N₆TaTi₅ (space group C2/m, #12), (010) surface plane, 13.5 Å thick; DFT-HSE06; near-Fermi-level density of states (DOS, window half-width ≈ 0.2 eV) 0.305 states/eV per atom
Hf₂NbS₈Zr (space group Pm, #6), 2D form, 2-layer slab; r2SCAN+rVV10+SOC; near-Fermi-level density of states (DOS, window half-width ≈ 0.2 eV) 0.330 states/eV per atom
AgPd₅Zn₄ (space group P4/mmm, #123), (101) surface plane, 11.4 Å thick; DFT-HSE06; near-Fermi-level density of states (DOS, window half-width ≈ 0.2 eV) 0.224 states/eV per atom
SnAu, (110) film, about 15 Å thick, with Al for the outermost Sn; DFT (LDA); near-Fermi-level density of states (DOS, window half-width ≈ 0.2 eV) 0.439 states/eV per atom
Sc4PS4 (space group I4/m); HSEsol; near-Fermi-level density of states (DOS, window half-width ≈ 0.2 eV) 0.234 states/eV per atom
μ-Fe₇W₆, (101̄1) surface plane, 8.0 Å thick; DFT-r2SCAN; near-Fermi-level density of states (DOS, window half-width ≈ 0.2 eV) 0.869 states/eV per atom; spin polarisation in the vicinity of the Fermi level -10.99 %; largest local magnetic moment (spin contribution) 3.236 μ_B
AlCu₂LaMg (space group I4̄m2, #119), (100) surface plane, 8.3 Å thick; DFT-r2SCAN (remark: doubtful); near-Fermi-level density of states (DOS, window half-width ≈ 0.2 eV) 0.806 states/eV per atom
Au₃Cu (space group I4/mmm, #139); r2SCAN+SOC (remark: doubtful); near-Fermi-level density of states (DOS, window half-width ≈ 0.2 eV) 0.252 states/eV per atom
Sc2Pt2Ga (space group Immm), (100) surface, 6.3 Å film; r2SCAN+SOC; near-Fermi-level density of states (DOS, window half-width ≈ 0.2 eV) 0.738 states/eV per atom
GeInNi (space group F4̄3m, #216), (110) surface plane, 10.4 Å thick; DFT-PBEsol; near-Fermi-level density of states (DOS, window half-width ≈ 0.2 eV) 0.484 states/eV per atom
Co₅Pd₃ (space group R3m, #160), (112̄0) surface plane, 5.2 Å thick; DFT-PBEsol; near-Fermi-level density of states (DOS, window half-width ≈ 0.2 eV) 1.067 states/eV per atom; spin polarisation in the vicinity of the Fermi level -71.21 %; largest local magnetic moment (spin contribution) 2.097 μ_B
MoNTa (space group P4/nmm, #129); r2SCAN+SOC; near-Fermi-level density of states (DOS, window half-width ≈ 0.2 eV) 0.252 states/eV per atom